{"formula": "orthorhombic In2S2Se", "sg": "Imm2", "xc": "DFT-LDA", "V/N [Å^3/atom]": 25}